Computed values

PBE+U predicts that MnCoP2O7 [C2] has a lattice constant a of 6.637 Å, a b lattice parameter of 8.525 Å, a c of 4.570 Å and a conventional-cell β of 102.7 degrees.